[r2SCAN+rVV10] FeSc2TaS6 (space group P-31m): formation energy per atom = -1.47 eV/atom
[r2SCAN] nickel indium oxide Ni3In2O6 (space group C2/m, #12): formation energy per atom = -1.37 eV/atom
[r2SCAN+U] CaCu2B2O6 (space group I-42m, #121): formation energy per atom = -2.17 eV/atom
[r2SCAN+rVV10] SiSe (space group Cmcm, #63): formation energy per atom = -0.33 eV/atom
[r2SCAN+rVV10] CuLaSb2O5 (space group Pc, #7): formation energy per atom = -1.88 eV/atom
[r2SCAN+U] barium magnesium vanadium fluoride BaMgVF6 (space group C2, #5): formation energy per atom = -3.66 eV/atom
[r2SCAN] niobium nitride Nb5N2 (space group C2/c, #15): formation energy per atom = -0.87 eV/atom
[r2SCAN+U] copper beryllium oxide Cu2BeO3 (space group P-4m2, #115): formation energy per atom = -0.77 eV/atom
[r2SCAN+U] nickel aluminum oxide Ni2Al2O5 (space group Pmma, #51): formation energy per atom = -2.41 eV/atom
[r2SCAN] niobium nitride Nb3N4 (space group P-31m, #162): formation energy per atom = -1.11 eV/atom
[r2SCAN+rVV10] platinum rhodium oxide Pt3RhO5 (space group P2/m, #10): formation energy per atom = -0.60 eV/atom
[r2SCAN+U] copper manganese titanium oxide Cu2MnTiO6 (space group P2/m, #10): formation energy per atom = -1.82 eV/atom
[r2SCAN] FeSi2B12 (space group Pnma): formation energy per atom = -0.01 eV/atom
[r2SCAN] lutetium zirconium oxide Lu2Zr2O7 (space group Amm2, #38): formation energy per atom = -3.71 eV/atom
[r2SCAN+rVV10] Mo3GeAs4 (space group P-4n2): formation energy per atom = -0.14 eV/atom
[r2SCAN+rVV10] Hf2Si3Bi2 (space group P21/m, #11): formation energy per atom = -0.40 eV/atom
[HSE06] sodium copper oxide Na2CuO2 (space group Cmc21, #36): formation energy per atom = -1.11 eV/atom
[r2SCAN] Mo-Fe-Co-Pt compound Mo2FeCoPt4 (space group P4/mmm, #123): formation energy per atom = -0.30 eV/atom
[r2SCAN] promethium manganese germanide PmMn2Ge2 (space group I4/mmm, #139): formation energy per atom = -0.62 eV/atom
[r2SCAN] Mg-Hf-Mo compound MgHf3Mo (space group P3, #143): formation energy per atom = -0.03 eV/atom
[r2SCAN] strontium tin antimonide SrSnSb2 (space group C2/m, #12), non-spin-polarized: formation energy per atom = -0.60 eV/atom
[r2SCAN] IrSbP (space group Pbca, #61): formation energy per atom = -0.63 eV/atom
[r2SCAN+rVV10] yttrium copper arsenide Y2Cu3As4 (space group P4/nmm, #129): formation energy per atom = -0.84 eV/atom
[r2SCAN] barium nitride BaN2 (space group I4/mmm, #139): formation energy per atom = -0.68 eV/atom; vs experiment: BaN2 (C2/c): formation enthalpy -41 kcal/mol (298 K)